Computed values

In the lab, FeAgSe2 (I-42d) shows a band gap of 0.23 eV (chalcopyrite). We ran HSE06 with 10% exact exchange on chalcopyrite FeAgSe2 (share: 10) and found that its HSE06 bandgap (10% HF exchange) is 0.68 eV.